Calculated properties

Ta2Si3C4Ge (I-4m2, No. 119), (110)-plane biaxial strain: -3% by HSE06 -> theoretical band gap 0.00 eV
W5MoN6 (P3m1) by PBEsol -> theoretical band gap 0.00 eV
chalcopyrite zinc silicon diphosphide (I-42d, No. 122) by HSE06 -> theoretical band gap 1.98 eV; vs experiment: band gap 2.07 eV (chalcopyrite)
ZrV2S4Se2 (P-3m1, No. 164), (0001)-plane biaxial strain: -0.75% by HISS -> theoretical band gap 0.00 eV
titanium ruthenium telluride TiRuTe (F-43m, No. 216) by TASK -> theoretical band gap 1.16 eV
intermetallic Mg2Y2CuAu3 (I4mm, No. 107) by HSE06 -> theoretical band gap 0.00 eV
intermetallic Nb2VMn3 (P4/mmm, No. 123) by MS2 -> theoretical band gap 0.00 eV
HfGe2 (hafnium digermanide) (Fddd, No. 70), with the lattice vectors of TiGe2 by LDA -> theoretical band gap 0.00 eV; vs experiment: unstrained HfGe2 (Cmcm): band gap 0 eV (a metal, no gap)
zirconium palladium oxide ZrPd2O6 (P-31m, No. 162) by r2SCAN -> theoretical band gap 1.53 eV
nickel gallium arsenide Ni5GaAs (P4/mmm, No. 123) by HSE06 -> theoretical band gap 0.00 eV
Mg2Hg2S3Se (R3m, No. 160) by HSE06 -> theoretical band gap 1.13 eV
strontium rhodium arsenide SrRhAs (P63/mmc, No. 194) by HSE06 -> theoretical band gap 0.00 eV
BaAl2Se2Te2 (Cccm), +2% uniaxial strain along [100] by MVS -> theoretical band gap 2.89 eV
intermetallic MgRuIn (Pmmm, No. 47) by r2SCAN -> theoretical band gap 0.00 eV
Bi2Ga2AlSb5 (R3m), on the lattice of In2Ga2AlSb5 by HSE06 -> theoretical band gap 0.00 eV
CaMg5P4 (P-3m1) by HSE06 -> theoretical band gap 1.95 eV